BaMg3In2 in C2/m was studied in r2SCAN, where its bulk modulus equals 35 GPa.

double perovskite IrNiLa₂O₆ was studied in r2SCAN+U, where its bulk modulus equals 172 GPa.

Zr5Sn3Sb in P63/mcm was studied in r2SCAN, where its bulk modulus equals 111 GPa.

RbFeS₂O₈ in P-3 was studied in r2SCAN+U, where its bulk modulus equals 28 GPa.

TmCuSn in P63/mmc was studied in r2SCAN, where its bulk modulus equals 85 GPa.

Within r2SCAN, Sn₄PdMg in I4/mcm is found to have a bulk modulus of 56 GPa.

Sc2Pt3In in P-3m1 was studied in r2SCAN, where its bulk modulus equals 152 GPa.

In experiments on CdSe (Fm-3m), the bulk modulus is 74 GPa (6-coordinate, high-pressure phase). Within r2SCAN, rock-salt cadmium selenide is found to have a bulk modulus of 70 GPa.

Measurements on WS2 (P63/mmc) find a bulk modulus of 61 GPa. tungstenite (tungsten disulfide) in P6₃/mmc was studied in r2SCAN+rVV10, where its bulk modulus equals 60 GPa.

Within r2SCAN, Al₁₁Mg₁₇Ge in Cm is found to have a bulk modulus of 54 GPa.

Within r2SCAN, YMgZnGa in F-43m is found to have a bulk modulus of 65 GPa.

Within r2SCAN, Sn₃IrRu₂Mg₃ in P-62m is found to have a bulk modulus of 123 GPa.

Within r2SCAN, Sn₂Au₃PdLa₂ in P3m1 is found to have a bulk modulus of 88 GPa.

Within r2SCAN+rVV10, AgCr2Te4 in Fd-3m is found to have a bulk modulus of 59 GPa.

AlFeY₄ in C2/m was studied in r2SCAN, where its bulk modulus equals 48 GPa.

Within r2SCAN, Sc5Ga2Te in I4/mcm is found to have a bulk modulus of 76 GPa.

CaLaO₄ in Cm was studied in r2SCAN, where its bulk modulus equals 68 GPa.

Cr₃Rb₂As₃ in Amm2 was studied in r2SCAN, where its bulk modulus equals 31 GPa.

Within r2SCAN+rVV10, Bi₂Yb in Cmcm is found to have a bulk modulus of 49 GPa.

In experiments on Na3As (α, P63/mmc), the bulk modulus is 24.5 GPa. Within r2SCAN, sodium arsenide in Fm-3m is found to have a bulk modulus of 28 GPa.

Within r2SCAN, In₂AuPd₈ in C2/m is found to have a bulk modulus of 159 GPa.

Within r2SCAN+rVV10, Sn3Te2Se in Immm is found to have a bulk modulus of 49 GPa.

Cs4U2V2O13 in Pmmn was studied in r2SCAN, where its bulk modulus equals 34 GPa.

IrRhBaAs₂ in I-4m2 was studied in r2SCAN, where its bulk modulus equals 91 GPa.

Within r2SCAN, CuLuAs₂ in P4/nmm is found to have a bulk modulus of 99 GPa.

Within r2SCAN+U, Ti7W6O30 in P1 is found to have a bulk modulus of 93 GPa.

Within r2SCAN, Al₂Au₃Ca₂ in Cmcm is found to have a bulk modulus of 80 GPa.

Within r2SCAN, Al₁₀V in Fd-3m is found to have a bulk modulus of 96 GPa.

Within r2SCAN, Mg3Ir2In2 in R-3m is found to have a bulk modulus of 102 GPa.

C6H2N2S2 in P-1 was studied in r2SCAN+rVV10, where its bulk modulus equals 15 GPa.

Within r2SCAN+U, Mo₂Eu₂O₇ in R-3m is found to have a bulk modulus of 180 GPa.

C₁₆H₁₁Cl₄CsO₆ in P-1 was studied in r2SCAN+rVV10, where its bulk modulus equals 12 GPa.